According to LDA, the (110) surface of MoIr [P4/mmm] (5.8 Å film) has a workfunction of 4.99 eV.
At the r²SCAN level, a slab cut parallel to the (100) plane of SrAu₅Zn (about 11 Å thick, with Pd for the outermost Au) shows a workfunction of 4.10 eV.
According to LDA, a sheet of MoVS4 [Cm] (2 layers) has a workfunction of 6.28 eV.
At the rev-vdW-DF2 level, a (001) film of Pd2Au5Ag2 (about 8 Å thick (on the ordered crystal's own axes)) shows a workfunction of 5.13 eV.
At the HSE level, a monoclinic Pt₃S₂Se₂Te₂(001) slab [C2/m, no. 12] (17.4 Å film) shows a workfunction of 5.23 eV.
At the r²SCAN level, a hexagonal Sc₂TiB₆(101̄0) slab [P6/mmm, no. 191] (9.3 Å film) shows a workfunction of 3.67 eV.
At the HISS level, a trigonal Cu₂SnP₂(101̄1) slab [P3̄m1, no. 164] (11.8 Å film) shows a workfunction of 4.74 eV.
According to BEEF-vdW, a slab cut parallel to the (101̄0) plane of Mg₂Ir₃Sb (about 8 Å thick (on the ordered crystal's own axes), with Zn for the outermost Mg) has a workfunction of 5.05 eV.
At the r²SCAN level, the (110) surface of CrMn2Ni [P4/mmm] (4.1 Å film) (remark: doubtful) shows a workfunction of 4.61 eV.
At the r²SCAN level, the (100) surface of VNi8 [I4/mmm] (11.1 Å film) (remark: doubtful) shows a workfunction of 4.59 eV.
According to r2SCAN+rVV10, a monoclinic Ni₂Cu(001) slab [C2/c, no. 15] (8.1 Å film) has a workfunction of 4.98 eV.
At the optB86b-vdW level, an orthorhombic CoGe(001) slab [Pnma, no. 62] (9.1 Å film) shows a workfunction of 4.68 eV.
According to HSE, a tetragonal Ta₄In(001) slab [I4/m, no. 87] (3.5 Å film) has a workfunction of 3.37 eV.
At the r²SCAN level, a slab cut parallel to the (001) plane of CaIn₂Ir₄Sn₄ (about 14 Å thick (on the ordered crystal's own axes), with Ga for the outermost Sn) shows a workfunction of 4.49 eV.
According to GGA-PBEsol, an orthorhombic SrLaAu₃(010) slab [Cmcm, no. 63] (14.3 Å film) (remark: doubtful) has a workfunction of 2.72 eV.
According to optPBE-vdW, an orthorhombic Ag₇Cu(100) slab [Cmmm, no. 65] (19.4 Å film) has a workfunction of 4.50 eV.
According to HSE, the (110) surface of Ba5Ca [Amm2] (9.1 Å film) (remark: doubtful: the cells may differ in a second way, such as a distortion that only some of them made, so their differences needn't come from the stated change) has a workfunction of 2.28 eV.
According to HSE, a rhombohedral Pt₂Cu₃Al₂(112̄0) slab [R3m, no. 160] (6.9 Å film) has a workfunction of 4.55 eV.
At the AM05 level, a slab cut parallel to the (010) plane of La₂AgSi (about 9 Å thick (on the ordered crystal's own axes), with Cu for the outermost Ag) shows a workfunction of 2.29 eV.
According to HSEsol, a trigonal Fe₂Co₂PtNi(101̄0) slab [P3̄m1, no. 164] (3.5 Å film) has a workfunction of 3.91 eV.
According to GGA-PBEsol, a slab cut parallel to the (001) plane of Hf₂IrPd (about 9 Å thick (on the ordered crystal's own axes)) has a workfunction of 4.19 eV.
At the BLYP level, a slab cut parallel to the (101̄0) plane of Ca₃IrAl₃Si₂ (about 12 Å thick (on the ordered crystal's own axes), with Mg for the outermost Ca) shows a workfunction of 3.35 eV.
According to GGA-PBEsol, a (100) film of TiPd2Sn (about 8 Å thick ({110} on the underlying tetragonal axes)) has a workfunction of 4.49 eV.
According to r²SCAN, a monoclinic Ti₃Zr₂C₂N₃(100) slab [C2/m, no. 12] (4.5 Å film) has a workfunction of 4.08 eV.
At the r²SCAN level, the (110) surface of MgCoAs [Pnma] (8.4 Å film) (remark: doubtful) shows a workfunction of 3.91 eV.
At the GGA-PBEsol level, a tetragonal Fe₅CoNi₄(101) slab [P4/m, no. 83] (8.9 Å film) shows a workfunction of 4.35 eV.
At the N12 level, a tetragonal LaPd₇As₂(100) slab [I4/mmm, no. 139] (8.3 Å film) shows a workfunction of 3.76 eV.
According to GGA-PBEsol, a monoclinic SrRh₂Bi₂(010) slab [P2₁/m, no. 11] (9.5 Å film) (remark: doubtful: the cells may differ in a second way, such as a distortion that only some of them made, so their differences needn't come from the stated change) has a workfunction of 3.86 eV.
According to rev-vdW-DF2, a slab cut parallel to the (101̄0) plane of Hf₆CuTe₂ (about 13 Å thick (on the ordered crystal's own axes), with Sn for the outermost Hf) has a workfunction of 4.42 eV.
According to HISS, a sheet of In2Sb2Se3Te3 [P1] (2 layers) (remark: doubtful) has a workfunction of 5.71 eV.
At the mTASK level, a trigonal RuTlTeO₆(112̄0) slab [P312, no. 149] (7.9 Å film) (remark: doubtful) shows a workfunction of 5.82 eV.
According to LDA, a monoclinic V₆Mo(100) slab [C2/m, no. 12] (13.3 Å film) has a workfunction of 4.32 eV.